Calculated properties

[DFT-r2SCAN] Tb3InS6 [Pnnm], (100) surface, ending in S over half a plane of Tb, TbS and 2 S, from the bulk band edges (remark: 4f levels left out): VBM depth below vacuum = 5.8 eV
[r2SCAN with HSE06 band edges] Zn3WN4 [Pmn21, #31], Vac_Zn defect, site 2a at 0 0.17 0 (remark: further charges may be stable): no. of unpaired electrons for defect charge -1 = 1, no. of unpaired electrons for defect charge -2 = 0.00
[r2SCAN+rVV10] (11-20) K6CoSe4 surface [P63mc, #186], outermost layer K, subsurface KSe: surface formation energy = 0.4 J/m2
[DFT-HSE06] baddeleyite (zirconia), (Y_Zr + Ti_Zr) complex (remark: the host may rearrange around Ti_Zr–Y_Zr(+1)): E_b (Ti_Zr^+1 + Y_Zr^0 -> (Ti_Zr–Y_Zr)^+1, positive = bound) = 0.35 eV